Calculated properties

compound, space group, method, remark, energy of formation [eV/atom]
Ag3As, Pm-3m, r2SCAN+SOC, -, 0.32
CuSbSe, "Pmn21, no. 31", r2SCAN-L, doubtful: it includes the strain energy of another functional's geometry, -0.10